compound & space group & functional & result \\
\hline
AgHg2GaO4 & I-42m & DFT-r2SCAN & mass per unit volume 8.617 g/cm3; mean NN distance 2.018 Å; cell length a 5.255 Å; length of lattice vector c 8.970 Å; mean distance between the mercury site and the 4 closest atoms 2.255 Å \\
GaAl4As3P2 & R3m & DFT-r2SCAN & mass per unit volume 3.524 g/cm3; mean NN distance 2.403 Å; cell length a 3.955 Å; length of lattice vector c 48.45 Å; mean distance between the phosphorus site and the 4 closest atoms 2.396 Å \\
Cs3RbN6I2 & P4 & DFT-r2SCAN & mass per unit volume 3.841 g/cm3; mean NN distance 2.319 Å; cell length a 6.503 Å; length of lattice vector c 8.404 Å; average distance from Rb to its 4 nearest neighbors 3.143 Å; average distance from Cs to its 4 nearest neighbors 3.279 Å \\
LaSb2O4Cl & P4/mmm & DFT-r2SCAN & mass per unit volume 6.009 g/cm3; mean NN distance 2.356 Å; cell length a 3.850 Å; length of lattice vector c 8.985 Å; mean distance between the lanthanum site and the 8 closest atoms 2.474 Å \\